Calculated properties

Compound & Symmetry & System & Functional & Result & experiment \\
\hline
ordered CuTe₀.₅S₀.₅ & Pca2₁, #29 & - & r2SCAN meta-GGA & E_form -0.07 eV/atom & - \\
Ba4 O11 Ta4 & P4/mmm, #123 & - & r²SCAN+DMFT at 600 K, paramagnetic & mass enhancement m*/m from DFT+DMFT 1.19; instantaneous on-site magnetic moment m_inst (DMFT) 1.512 μB; band gap of the paramagnetic state from DMFT 0.0 eV & - \\
In4 O9 Sc2 & P3̄c1, #165 & - & r2SCAN meta-GGA & calculated E_gap 3.06 eV & - \\
Mn3 Na1 Te6 & P3̄m1, #164 & - & r²SCAN+DMFT at 600 K with a fixed double counting & minimum of the magnetic-ion character at the VBM and at the CBM (DMFT, 0 if gapless or if the gap is set by a wide band) 0.00 % & - \\
La1 Mn4 Si2 & Cmmm, #65 & no spin & r2SCAN meta-GGA & atomic volume 14.7 Å3/atom & - \\
K1 O2 Sn1 & P1̄, #2 & - & HSE06 hybrid DFT & calculated E_gap 3.61 eV & - \\
N4 Sc1 Zr3 & Pm3̄m, #221 & - & r2SCAN meta-GGA & G 170 GPa; tensile modulus 418 GPa & - \\
vanadium & Im3̄m, #229 & no spin & r2SCAN meta-GGA & D_calc 6.38 g/cm³; E_coh per atom 4.67 eV/atom; DOS at the Fermi level 1.67 per eV per atom & V (Im-3m): density 6100 kg/m³, or 6.1 g/cm³ (at STP), cohesive energy 5.33 eV per atom (sublimation energy) \\